When TaLa$_{6}$O$_{12}$ (R$\bar{3}$) is calculated with DFT (PBEsol), the volume per atom is 15.7 Å3/atom.

We ran r2SCAN+rVV10 on CoC$_{4}$N$_{2}$H$_{4}$Br$_{2}$ (Cmmm) and found that its a is 7.027 Å, its b-axis lattice constant is 12.40 Å, its volumetric mass density is 3.114 g cm⁻³ and its avg. NN distance r$_{NN}$ is 1.431 Å.

When WTa$_{3}$As$_{4}$ (P$\bar{1}$) is calculated with MACE-MPA-0 (machine-learned potential), the polycrystalline shear modulus in the Voigt-Reuss-Hill approximation is 77.82 GPa, the Hill Young's modulus E$_{H}$ is 204.1 GPa, the highest zone-center phonon frequency of the computed cell is 200.9 cm-1, the ΔE relative to the Cc configuration is 0.146 meV/atom, the polycrystalline Poisson's ratio ν (Hill average) is 0.312 and the polycrystalline longitudinal sound velocity is 4.785 km/s.

When Zn$_{2}$CdSTe$_{2}$ (C222) is calculated with r2SCAN+SOC (remark: doubtful: it includes the strain energy of another functional's geometry), the ΔE$_{f}$ is -0.47 eV/atom.

When TiNAt (Pmmn) is calculated with PET-MAD-S 1.6+D3(BJ) (machine-learned potential), the ΔE$_{f}$ is -1.35 eV/atom.

We ran Stillinger-Weber (force field) on Zn$_{3}$Hg$_{2}$Cd$_{3}$S$_{8}$ (P3m1) (remark: without LO-TO splitting) and found that its maximum zone-center phonon frequency (no LO-TO splitting) is 445 cm-1.

We ran mBEEF on PtMn$_{3}$ (P$\bar{4}$m2) and found that its net spin moment is 0.00 μ_B/atom.

When YAlO2S (P4mm) (-2.4% biaxial strain in the (001) plane) is calculated with PBE0, the optical absorption threshold at 10 per micron is 6.195 eV, the optical reflectance for 589 nm light is 11.57 %, the index of refraction at 589 nm is 2.031, the imaginary refractive index (589 nm) is 0.000, the index of refraction at 193 nm is 2.749 and the imaginary refractive index (193 nm) is 0.385.